{"compound": "SiH4/In0.5Ga0.5As(110), clean surface", "system": "coverage 0.69 per nm², intact", "method": "r²SCAN+rVV10", "remark": "the alloy is an ordered stand-in", "shortest bond from adsorbate H to surface In [Å]": 2.38, "largest change in Si-H bond length on adsorption [Å]": 0.022}
{"compound": "SiHMe3 adsorbed on bare bixbyite In2O3(111)", "system": "coverage 0.56 per nm², intact", "method": "r²SCAN+rVV10", "remark": "at best metastable, as a reacted form is lower in r2SCAN+rVV10", "shortest bond from adsorbate H to surface In [Å]": 2.31, "largest change in Si-H bond length on adsorption [Å]": 0.024, "largest change in Si-C bond length on adsorption [Å]": -0.015}